Simulation summary

r2SCAN + spin-orbit coupling run on monoclinic Tl2VBr4Cl2 in C2/m finished: orbital moments (spins along [0.21 1 −0.59], V) = -0.042 μB, orbital moments (spins along [−0.50 0.70 1], V) = -0.044 μB